Simulation summary

Formula	System	Method	Remark	net Mo loading per cycle at T = 300 °C [atoms/nm²]
thermal ALD of Mo on Mo(110) from MoH2(EtCp)2, then O3, then H2	doses: 10 Pa for 2 s then 100 Pa for 10 s then 100 Pa for 10 s, with 5 s purges	a mean-field microkinetic model on rev-vdW-DF2 (worse than guessing on published processes)	this model missed its lab check; the precursor already loosens a ligand as it lands; the model has no sink for the precursor's carbon, so any that stays limits growth; saturation is unsure, as dense layers rebuild the surface; self-limited growth, with solid MoO2 favoured	1.7